the reaction CH3CH2CH2* → CH3CH2CH* + H* on Al/Sc-terminated Al3Sc(111)
functional: rev-vdW-DF2
d(C–H) at the transition state for the bond being cleaved: 1.60 Å
modulus of the imaginary harmonic frequency of the transition structure on a rigid slab: 1118 1/cm
net QTAIM charge on the adsorbate in the transition state: -1.44 e
E_ZPE(TS) − E_ZPE(IS): -0.17 eV